transition-state theory on r2SCAN+rVV10 with PBEsol's prefactor predicts that one Zn adatom at the A step of Hf(0001), the step with a square microfacet (remark: this method missed its lab check on barriers; the slab's magnetism may be an artefact) has a terrace diffusion hop rate per path at 25 °C of 8.3e+08 s⁻¹, a terrace diffusion hop rate per path at 100 °C of 4e+09 s⁻¹, a terrace diffusion hop rate per path at 250 °C of 2.4e+10 s⁻¹ and a terrace diffusion hop rate per path at 400 °C of 6.6e+10 s⁻¹.
HISS gives a Si dangling bond (backed by three C) with added O near the interface of nitrided SiO2 on the polar faces of 4H-SiC (interface 1, nitrided SiO2 against the Si face ((0001)) of 4H-SiC, 0.7 Å into the 4H-SiC) (remark: one site in one model; the site was built around H, so may be tight; a lower structure may be missing; not checked against measurements) an E_b(O) at constant q = 0 (vs. free O atom, E_b > 0 means bound) of 4.73 eV.
ωB97X-D3(BJ) gives gaseous Ta(NH2)2Br3 an electric dipole magnitude of 2.57 D.
LAK ΔSCF on r2SCAN geometries gives an O atom (neighbours Zn at 1.97 Å (which has 4 O), Ga at 2.03 Å (5 O), In at 2.06 Å (4 O), In at 2.30 Å (6 O); 2.88 Å from the defect) at an O vacancy with one H 2.3 Å away (charge -1; as H on metal; the missing O was bonded to 2 In and 2 Ga; the metals nearest to the vacant site are In at 1.8 Å, Ga at 2.2 Å, In at 2.4 Å, Ga at 2.4 Å and In at 2.8 Å) in amorphous InGaZnO_x (In/Ga/Zn molar ratio 3/2/1) (remark: not checked against measurements; a learned potential made the glass; metals trap two of the electrons, and in HSE06 such forms are almost never as stable as charge +1; without the cell's charged background, about 0.2 eV higher per unit of positive charge) an O 1s XPS binding energy shift vs. the mean over O atoms in the defect-free film of 0.76 eV.
LAK on r2SCAN geometries gives a Ga atom (bonded to 4 O; 2.70 Å from the defect) at interstitial H (charge -1; as a hydroxyl; nearest metals Zn at 2.4 Å, In at 2.5 Å, In at 2.5 Å, Ga at 2.7 Å and Ga at 2.7 Å) in amorphous InGaZnO_x (In/Ga/Zn molar ratio 2/3/1) (remark: such values missed their lab check; a learned potential made the glass; metals trap two of the electrons, and in HSE06 such forms are almost never as stable as charge +1) a ⁷¹Ga quadrupolar coupling constant C_Q of 11.6 MHz.
r²SCAN gives an O atom (bonded to 1 Ga and 2 Zn; 2.22 Å from the defect) at interstitial H (charge +1; as a hydroxyl; nearest metals Zn at 2.5 Å, Ga at 2.5 Å, Zn at 2.6 Å, Zn at 2.9 Å and Zn at 3.1 Å) in amorphous Ga-Zn mixed oxide with a molar Ga-to-Zn ratio of 1:2 (remark: not checked against measurements; a learned potential made the glass; without the cell's charged background, about 0.2 eV higher per unit of positive charge; with the core hole its sign may differ) an O 1s binding energy shift without final-state effects, relative to the O average in the defect-free film of -0.48 eV and a defect-induced initial-state shift in the O 1s binding energy of the same atom of 0.27 eV.
transition-state theory on rev-vdW-DF2//r2SCAN+rVV10 predicts that the reaction O-W(NtBu)2(NMe2)* + H2S → O-W(NtBu)2(SH)* + HNMe2 (co-reactant's ligand exchange; following O-H* + W(NtBu)2(NMe2)2 → O-W(NtBu)2(NMe2)* + HNMe2; the grafted W is bonded to one O of the surface) on α-cristobalite SiO2(101) slab with 4.9 single Si–OH groups per square nanometer of surface (simulation cell of area 1.63 nm²) (remark: r2SCAN+rVV10 missed its lab check on barriers; a lower path may exist) has a log10 surface reaction rate constant (s⁻¹, from the adsorbed state, 300 °C) of 4.0 and a log10 surface reaction rate constant (s⁻¹, from the adsorbed state, 400 °C) of 5.3.
RPBE//r2SCAN+rVV10 predicts that the etch step COF2(g) → COF (on 1 O) + F (on 1 W) (COF2 breaking its C-F bond) on unmodified (001) face of monoclinic-phase WO3 (cell area 1.08 nm²) (remark: not checked against measurements) has an activation energy from the adsorbed state of 1.20 eV, a relative energy of the transition state, with the separated reactants as zero of 1.35 eV, a reverse barrier of 0.88 eV and an overall barrier (largest rise from any state to a later one) of 1.35 eV.
harmonic transition-state theory on rev-vdW-DF2 predicts that the surface reaction ScBr3* + H* → ScBr2* + HBr* on an Al/Sc-terminated Al3Sc(111) slab precovered with 10.3 H adatoms per nm² (A = 1.16 nm²) (remark: this method missed its lab check on clean surfaces' barriers; the layer rearranges into a higher form than its reference, and a lower one may exist; the path's real top is probably higher; only an estimate, as no saddle converged; may be too fast, as any rise to the separated fragments isn't counted) has a 200 °C forward rate constant per site at unit coverages, log10(k/s⁻¹) of -11.6, a 300 °C forward rate constant per site at unit coverages, log10(k/s⁻¹) of -7.1 and a 400 °C forward rate constant per site at unit coverages, log10(k/s⁻¹) of -4.0.
LAK on r2SCAN geometries gives an O atom (bonded to 3 Ga; 2.82 Å from the defect) at interstitial H (charge -1; as a hydroxyl; nearest metals Ga at 2.3 Å, Ga at 2.5 Å, Ga at 2.6 Å, Zn at 2.7 Å and Ga at 2.9 Å) in amorphous Ga-Zn mixed oxide with a molar Ga-to-Zn ratio of 5:1 (remark: such values missed their lab check; a learned potential made the glass; metals trap two of the electrons) a nuclear quadrupole coupling constant C_Q of ¹⁷O of 4.39 MHz.
r2SCAN molecular dynamics gives the recoil ejection of ZnCl from the surface of wurtzite ZnO (10-10) slab, initially bare and then modified by exchanging O for 2 Cl (0.7 per nm²) (one trajectory at a recoil energy of 7.225 eV, collective outward-normal kick to ZnCl including bridging ligands, 2 Zn-O, 1 Zn-Cl and 1 Cl-Zn surface bonds, Zn 1.71 Å below the highest atom, 1.34 nm² cell, 0 K, departing species defined as the kicked atoms and any ligands hanging on them, excluding any that split off) (remark: may be off, as the trajectory didn't conserve energy well) a highest inward force on the departing fragment of 3.23 eV/Å and a rise of the departing fragment at the peak restoring force of 0.81 Å.
r²SCAN predicts that an O atom (bonded to 3 In and 1 Ga; 3.34 Å from the defect) at interstitial H (charge +1; as a hydroxyl; nearest metals In at 2.7 Å, In at 2.7 Å, In at 2.7 Å, In at 3.2 Å and In at 3.2 Å) in amorphous InGaZnO_x (In/Ga/Zn molar ratio 10/1/1) (remark: not checked against measurements; a learned potential made the glass; the structure isn't a minimum in HSE06; without the cell's charged background, about 0.2 eV higher per unit of positive charge; with the core hole its sign may differ) has an O 1s binding energy shift without final-state effects, relative to the O average in the defect-free film of 0.15 eV and a defect-induced initial-state shift in the O 1s binding energy of the same atom of 0.10 eV.
HSE06 on r2SCAN geometries predicts that a Zn atom (bonded to 5 O at 2.03 to 2.25 Å) in amorphous In-Zn mixed oxide with a molar In-to-Zn ratio of 1:2 (no defects, quench #4) (remark: such values missed their lab check; a learned potential made the glass) has a C_Q(⁶⁷Zn) of -13.1 MHz.
r2SCAN+rVV10 with PBEsol's Born charges and ε∞ predicts that (Bi, Na) co-doped SrHfO3 perovskite (1 Bi and 1 Na on Sr sites per 8 f.u.) (most favorable arrangement found, cell and ions relaxed, space group P1, pseudo-cubic axes with a ≤ b ≤ c, monodomain fixed-strain response at 0 K) (remark: not checked against measurements; functionals give different space groups; the cell is polar, so this may be a frozen ferroelectric's response; its force constants are noisier than usual) has an electric polarisation induced by a 1 MV/cm field in the more polarisable sense of the c axis of 4.36 μC/cm² and an ESD at 1 MV/cm (along c, softer polarity) of 2.42 J/cm³.
transition-state theory on r2SCAN-D4//PBE0-D3(BJ) predicts that the gas-phase reaction Ag(iPr-amd) + H2O → Ag(OH) + HiPr-amd (iPr-amd: N,N'-diisopropylacetamidinato) (remark: not checked against measurements; the saddle lies below the separated products; the reactants first form a complex; the barrier from the reactants' complex may be much higher) has a log10(k_obs/s⁻¹) under pseudo-first-order conditions, 100 Pa co-reactant, 200 °C of 2.4 and a log10(k_obs/s⁻¹) under pseudo-first-order conditions, 100 Pa co-reactant, 300 °C of 3.5.
HSE06 on r2SCAN geometries gives an O atom (bonded to 2 Ga and 1 Zn; 3.62 Å from the defect) at an O vacancy (charge +2; the missing O was bonded to 2 Ga and 1 Zn; nearest metals Ga at 2.1 Å, Zn at 2.1 Å, Ga at 2.5 Å, Zn at 2.8 Å and Ga at 3.1 Å) in amorphous Ga-Zn mixed oxide with a molar Ga-to-Zn ratio of 2:1 (remark: such values missed their lab check; a learned potential made the glass; includes a lasting rearrangement of the glass) a nuclear quadrupole coupling constant C_Q of ¹⁷O of 6.13 MHz.
rev-vdW-DF2 gives the reaction Mo(N(CH3)2)4* → Mo(CH3NCH2)(N(CH3)2)3* + H* on Mo(321) precovered with 10.8 H per nm² (A = 1.67 nm²) (remark: the barrier may be too low, as DFT didn't follow the whole path) a length of the breaking C-H bond in the transition state of 1.57 Å, an imaginary frequency of the transition state (magnitude, rigid slab) of 847 cm⁻¹, a net QTAIM charge on the adsorbate in the transition state of -0.71 e and a zero-point energy contribution to the forward activation barrier of -0.17 eV.
ωB97X-D3(BJ) gives the encounter complex in the gas-phase protolytic reaction of Nb(OH)3Cl2 with H2O yielding Nb(OH)4Cl and HCl (singlet state) an entropy relative to the separated reactants at 298 K and 1 bar of -144.5 J/(mol K) and a Hirshfeld group charge Q of the atoms originating from the first reactant of -0.17 e.
rev-vdW-DF2 predicts that the reaction H2* + Br* → HBr* + H* on Si-terminated ZrSi2(021) (axes c < a < b) (remark: this method missed its lab check) has a ΔE‡ from the separately adsorbed reactants of 1.37 eV.
ωB97M-V//ωB97X-D3(BJ) predicts that GeH3Cl + SiH4 → GeH4 + SiH3Cl (gas-phase ligand exchange) (remark: not checked against measurements) has a ΔH‡(298 K) relative to separated reactants on the singlet surface of 181.6 kJ/mol.
r2SCAN-D4/SMD//B3LYP-D4 gives the acetic acid-assisted hydrolysis of the Si-N bond of SiF3-N(SiH3)2 (a cluster model of silicon nitride) in aqueous solution (3 added explicit waters, c(etchant) = 1 mol/L, along the associative path) (remark: this method missed its lab check) a G_rel of the 4th TS (Si–N bond-breaking step, 25 °C, separated reactants as reference) of 7.0 kJ/mol and a free energy of the product complex with respect to the isolated reactants at 25 °C of -17.4 kJ/mol.
ωB97X-D3(BJ) gives the product complex (PC) for the abstraction In(CH3)3(g) + NH2(g) → In(CH2)(CH3)2(g) + NH3(g) (S = 1/2) a C–H distance (bond broken in the reaction) of 3.19 Å, a Mayer bond index of the C-H bond that the reaction cleaves of 0.00, a N-H internuclear distance for the bond formed in going from reactants to products of 1.01 Å and a MBO of the N–H bond that forms in the reaction of 0.97.
r2SCAN+rVV10 predicts that the reaction As-As + HF → As-F + H-As of one molecule with one As-As bond in As2Se3 glass (at one 2.55 Å bond picked for a low transition state, with the attacked As bonded to 2 Se and 1 As, and the leaving As to 2 Se and 1 As at angles of 101° and 103° to the bond, at the transition state) (remark: a learned potential made the glass; other bonds change too; the highest of 3 saddles) has an imaginary normal-mode frequency with the remainder of the glass matrix immobilized of 305 cm⁻¹, an As(attacked)–As(leaving) distance of 2.52 Å, an As–F distance (attacked atom to the molecule's F) of 3.83 Å, a distance between the F of the molecule and the transferred H of 1.54 Å and an As(leaving)–H(transferred) distance of 1.57 Å.
rev-vdW-DF2 gives Ru(EtCp)(dmpd) adsorbed on Ru(10-15) precovered with 1.2 dmpd per nm² (1.69 nm² cell, dmpd: 2,4-dimethylpentadienyl) (remark: this method missed its lab check on clean surfaces) a binding energy to the surface (negative if bound) of -2.17 eV and a change in adsorption energy relative to the clean surface (positive = weaker binding) of 1.96 eV.